Simulation summary

- IrHBr$_{4}$ (C2/c, monoclinic): r2SCAN+rVV10 formation energy -0.29 eV atom⁻¹